DFT results

| Compound | Space group | System | Method | Remark | Relative energy vs. the Cm ordering with 50% heteroatomic pairs [meV per atom] |
|---|---|---|---|---|---|
| ordered Sn0.1875Si0.3125Ge0.5 | Cm | Cm ordering, 29% unlike pairs | PET-OMat-S (machine-learned potential) | - | 7.630 |
| SnSSe | C2/m | - | PBE0 | doubtful: it includes the strain energy of another functional's geometry | -4.614 |
| In3As2Sb | Cm | - | DFT (PBEsol) | - | 5.342 |